Formula & Symmetry & System & Theory & Result \\
\hline
orthorhombic Ru₅MnTi₆ & Immm & - & DFT (r2SCAN) & density 8.27 g/cm³; energy above competing phases -5 meV/atom; cohesive energy 5.96 eV/atom; states at Fermi level 0.24 per eV per atom \\
hexagonal Ni₂Co₃Y & P6/mmm & - & DFT (r2SCAN) & density 7.79 g/cm³; energy above competing phases 47 meV/atom; cohesive energy 4.73 eV/atom; states at Fermi level 0.85 per eV per atom \\
monoclinic FeNiLiO₄ & C2/c & - & r²SCAN+U & density 4.49 g/cm³; energy above competing phases 63 meV/atom \\
ReGa2 & P6222 & no spin & DFT (r2SCAN) & density 12.48 g/cm³; cohesive energy 4.44 eV/atom; states at Fermi level 0.604 per eV per atom \\